| compound | space group | case | method | result |
|---|---|---|---|---|
| monoclinic Pt₄Pd₃Ni | C2/m | neutral vacant platinum site (Va_Pt) (next to 3 Ni, 5 Pd and 4 Pt), 32-atom host supercell, chemical potentials taken from the elemental phases | r2SCAN | E_form 1.23 eV |
| tetragonal Ca₂Pd₄InSb₃ | P4̄m2 | - | BEEF-vdW | mean density of states in a window of roughly ±0.4 eV centred on EF 0.496 states/eV per atom |